Hartree-Fock predicts that calcium fluorotitanate (space group Fm-3m, #225) (+2% uniaxial strain along [110], other dimensions held) has a calculated direct gap E_g,dir of 17.97 eV.